{"formula": "CH₂CHCCH on Si-terminated h-MoSi₂(101̄1)", "xc": "rev-vdW-DF2", "remark": "this method missed its lab check on binding energies", "harmonic free energy of adsorption at 10 Pa (200 °C) [eV]": -2.01, "harmonic free energy of adsorption at 10 Pa (300 °C) [eV]": -1.69, "harmonic free energy of adsorption at 10 Pa (400 °C) [eV]": -1.37}
{"formula": "solid Ag(C10H10F7O2)(PEt3) (C10H10F7O2 has SMILES CC(C)(C)C(=O)C=C([O-])C(F)(F)C(F)(F)C(F)(F)F)", "case": "molecular crystal, space group Pbcn, 8 formula units per primitive cell", "xc": "rev-vdW-DF2", "density [g/cm³]": 1.648, "shortest lattice constant [Å]": 15.393, "middle lattice constant [Å]": 16.091, "longest lattice constant [Å]": 16.965}
{"formula": "gaseous SiF3(dmae)", "case": "name: (2-dimethylaminoethoxy)trifluorosilane", "xc": "ωB97M-V//ωB97X-D3(BJ)", "N 2p share of the orbital emptied by vertical ionization [%]": 50, "H 1s share of the orbital emptied by vertical ionization [%]": 16, "O 2p share of the orbital emptied by vertical ionization [%]": 13, "C 2p share of the orbital emptied by vertical ionization [%]": 8, "F 2p share of the orbital emptied by vertical ionization [%]": 6, "root-mean-square radius of the orbital emptied by vertical ionization [Å]": 1.8}
{"formula": "splitting of chemisorbed SiCl₂ into adsorbed SiCl and a chlorine adatom on Si-terminated NbSi₂(101̄2)", "xc": "rev-vdW-DF2", "remark": "this method missed its lab check", "activation barrier from the adsorbed reactant [eV]": 0.21, "energy of the transition state relative to the gas-phase reactant [eV]": -1.84}
{"formula": "Mo on Ru(0001)-supported pseudomorphic bilayer Cu (one adatom)", "xc": "DFT (PBEsol)", "remark": "not checked against measurements; the adatom is metastable, as it's lower once it enters or rearranges the surface; functionals disagree on its spin; the added element's arrangement is assumed", "hopping diffusion barrier in the easiest direction [eV]": 0.258, "barrier for exchange with a surface atom [eV]": 0.246}
{"formula": "hydroxylated (101) surface of α-cristobalite SiO₂, 4.9 OH nm⁻², all single silanols", "case": "reaction O-SiCl3* + H2O → O-SiCl2(OH)* + HCl (co-reactant's ligand exchange; following O-H* + SiCl4 → O-SiCl3* + HCl; the grafted Si is bonded to one O of the surface), in-plane supercell area 1.63 nm²", "xc": "RPBE//r2SCAN+rVV10", "remark": "r2SCAN+rVV10 missed its lab check on barriers; a higher saddle may lie on the way", "activation barrier (from the adsorbed state) [eV]": 1.15, "transition-state energy (relative to the separated reactants) [eV]": 0.76, "reverse barrier (from the adsorbed products) [eV]": 1.09}
{"formula": "same-plane divacancy V_2S in freestanding 1L-GeS (puckered phase)", "xc": "hybrid DFT (HSE06)", "remark": "the same atoms are lower as another defect; not checked against measurements", "formation energy when neutral (from α-S) [eV]": 3.79, "formation energy when neutral (Ge-rich) [eV]": 2.90, "formation energy when neutral (S-rich) [eV]": 3.79}
{"formula": "GaP", "case": "defect pair of a gallium-site vacancy and a phosphorus-site vacancy, defect charge +2, total spin 1, approximate point group Cs", "xc": "PBEsol on HSE06 geometries", "remark": "such values missed their lab check; not corrected for spin contamination; values under 150 MHz may be the supercell's", "zero-field splitting D (spin-spin part only) [MHz]": 673, "size of the zero-field splitting E (spin-spin part only) [MHz]": 49}
{"formula": "gas-phase EI fragmentation Sb(SiH₃) + e⁻ → [SiH₃]⁺ + Sb + 2e⁻", "xc": "r2SCAN-D4//ωB97X-D3(BJ)", "remark": "not checked against measurements", "thermochemical threshold energy at 0 K [eV]": 10.50}
{"formula": "a C dangling bond (backed by three Si) near the interface of SiO2 on the polar faces of 4H-SiC", "case": "0.8 Å into the 4H-SiC from interface 2, the C face, (000-1), of 4H-SiC against SiO2, total charge 0, reaction: C-H + HCl → C-Cl + H2", "xc": "RPBE", "remark": "one path at one site in one model; not checked against measurements", "energy of the initial state relative to the neutral passivated site alone and HCl in the gas [eV]": 0.94, "energy of the transition state relative to the neutral passivated site alone and HCl in the gas [eV]": 7.21, "energy of the final state relative to the neutral passivated site alone and HCl in the gas [eV]": 3.5, "reaction energy from separated reactants to separated products [eV]": 3.14}
{"formula": "CF₃COOH adsorbed on Si(100)-(2×1) with one OH and one H per dimer, all OH on the same side of the row", "case": "undissociated, 0.85 molecules/nm²", "xc": "RPBE-D3//r2SCAN+rVV10", "remark": "not checked against measurements; at best metastable, as a reacted form is lower in r2SCAN+rVV10", "adsorption energy (negative if bound) [eV]": -0.63}
{"formula": "WCl₅ + SiF₂ → W(SiClF₂)Cl₄ (insertion, gas phase)", "xc": "PW6B95-D3(BJ)//ωB97X-D3(BJ)", "remark": "the same calculation in ωB97M-V missed its lab check on transition metals' reaction enthalpies; strong spin-orbit coupling is left out", "reaction enthalpy at 298 K [kJ/mol]": -150.2}
{"formula": "non-crystalline InGaZnO₄ formed by cooling at 3 kelvin per picosecond", "case": "O atom (neighbours Ga at 1.88 Å (which has 4 O), Ga at 1.89 Å (3 O), Ga at 1.92 Å (4 O); 3.01 Å from the defect) at an O vacancy (charge 0; the missing O was bonded to 1 In and 2 Ga; nearest metals Ga at 1.7 Å, In at 1.9 Å, Ga at 2.4 Å, In at 3.3 Å and Ga at 3.4 Å)", "xc": "HSE06 ΔSCF on r2SCAN geometries", "remark": "not checked against measurements; a learned potential made the glass", "core-level O 1s binding-energy shift (relative to its element's mean in the defect-free film) [eV]": 0.06}
{"formula": "amorphous HfO2 with 6.7 OH per nm²", "case": "MoOF4 adsorbed, 1.19 nm² cell", "xc": "transition-state theory on r2SCAN+rVV10", "remark": "not checked against measurements; includes a rearrangement of the surface; one patch of a glass that a learned potential made; the adsorbed molecule has a nearly broken bond", "Arrhenius activation energy of molecular desorption (250 °C) [eV]": 2.28, "log10 of the prefactor of molecular desorption in s⁻¹ (250 °C)": 17.9, "log10 of the rate constant of molecular desorption in s⁻¹ (150 °C)": -9.2, "log10 of the rate constant of molecular desorption in s⁻¹ (250 °C)": -4.0, "log10 of the rate constant of molecular desorption in s⁻¹ (350 °C)": -0.5, "log10 of the rate constant of molecular desorption in s⁻¹ (450 °C)": 2.0}
{"formula": "gaseous InMe(NH2)2", "case": "name: diamido(methyl)indium", "xc": "ωB97X-D3(BJ)", "Hirshfeld charge on the In atom [e]": 0.66, "Hirshfeld charge on the methyl ligand [e]": -0.16, "Hirshfeld charge on each amido ligand [e]": -0.25}
{"formula": "wurtzite CoO(0001) with 5.7 bridging OH per nm² (a model of cobalt's native oxide)", "case": "reaction O-H* + Ru(EtCp)2 → O-Ru(EtCp)* + EtCpH (Ru(EtCp)2 = bis(ethylcyclopentadienyl)ruthenium) at a full inhibitor layer of acetylacetone (enol) (bound by Hacac + OH* → C5H7O2* + H2O; 2.8 per nm²), 1.40 nm² cell, gas at 10 Pa", "xc": "transition-state theory on rev-vdW-DF2//r2SCAN+rVV10", "remark": "not checked against measurements; a higher saddle may lie on the way; an unconfirmed saddle; other bonds change too; this method nearly closes the oxide's gap; with estimated vibrations", "log10 of the net rate per site in s⁻¹, ignoring competing reactions (150 °C)": -39.3, "log10 of the net rate per site in s⁻¹, ignoring competing reactions (250 °C)": -32.0, "log10 of the net rate per site in s⁻¹, ignoring competing reactions (350 °C)": -27.0}